Simulation summary

With PBEsol, we obtain for intermetallic MgHfRh2 in Fm-3m an enthalpy of formation of -0.8 eV per atom.
With PBEsol, we obtain for Al2Ba2GeSi in P-6m2 a logarithmic average phonon frequency ω_log of 7.0 meV, a London magnetic penetration depth of the defect-free crystal of 87 nm, a clean-limit coherence length of 37 nm, a Fermi-surface variation of the superconducting energy gap Δ of 32 % and a λep⟨(ħω)²⟩ of 163 meV².
With r2SCAN, we obtain for GaSi3P in R3m a density of 3.04 g/cm³, a formation energy with respect to competing phases of 20 meV per atom and a cohesive energy of 4.24 eV per atom.
With r2SCAN, we obtain for calcium praseodymium nickel oxide (CaPrNi2O6) in R32 (remark: 4f moments left out) a total magnetic moment per atom of 0.1 Bohr magnetons per atom.